## NiCuSn2 (P63/mmc), pair: Cu Ni
PET-OMATPES scaled to r2SCAN, in a cluster expansion on structures that the potential relaxed and DFT didn't results
critical temperature for disordering from a machine-learned interatomic potential's cluster expansion, scaled to density functional theory: 2506 K
proportion of anti-site defects at 1000 K (MLIP-based CE, DFT-scaled): 2.6 %
energy of ordering from an MLFF-trained cluster expansion scaled to density functional theory: 73 meV per atom

## NiCa2LiN2 (Pmmm), pair: Li Ni
PET-OMATPES scaled to r2SCAN, in a cluster expansion on structures that the potential relaxed and DFT didn't results
critical temperature for disordering from a machine-learned interatomic potential's cluster expansion, scaled to density functional theory: 617 K
temperature of complete disorder from a cluster expansion fitted to a machine-learned potential and scaled to DFT: 665 K
proportion of anti-site defects at 1000 K (MLIP-based CE, DFT-scaled): 50 %
energy of ordering from an MLFF-trained cluster expansion scaled to density functional theory: 20 meV per atom

## CuSrSi (P-6m2), pair: Cu Si
PET-MAD scaled to r2SCAN, in a cluster expansion on structures that the potential relaxed and DFT didn't results
critical temperature for disordering from a machine-learned interatomic potential's cluster expansion, scaled to density functional theory: 800 K
temperature of complete disorder from a cluster expansion fitted to a machine-learned potential and scaled to DFT: 890 K
proportion of anti-site defects at 1000 K (MLIP-based CE, DFT-scaled): 49 %
energy of ordering from an MLFF-trained cluster expansion scaled to density functional theory: 51 meV per atom

## MgBCH (Pmn2_1), pair: B C
PET-MAD scaled to r2SCAN, in a cluster expansion on structures that the potential relaxed and DFT didn't results
remark: or higher
critical temperature for disordering from a machine-learned interatomic potential's cluster expansion, scaled to density functional theory: 4000 K
temperature of complete disorder from a cluster expansion fitted to a machine-learned potential and scaled to DFT: 4000 K

## Ru6Ti5Sb3 (R3m), pair: Sb Ti
PET-MAD scaled to r2SCAN, in a cluster expansion on structures that the potential relaxed and DFT didn't results
remark: or higher
critical temperature for disordering from a machine-learned interatomic potential's cluster expansion, scaled to density functional theory: 4000 K
temperature of complete disorder from a cluster expansion fitted to a machine-learned potential and scaled to DFT: 4000 K

## TlPd5CsTe2 (P4/mmm), pair: Te Tl
PET-MAD scaled to r2SCAN+rVV10, in a cluster expansion on structures that the potential relaxed and DFT didn't results
remark: or higher
critical temperature for disordering from a machine-learned interatomic potential's cluster expansion, scaled to density functional theory: 4000 K
temperature of complete disorder from a cluster expansion fitted to a machine-learned potential and scaled to DFT: 4000 K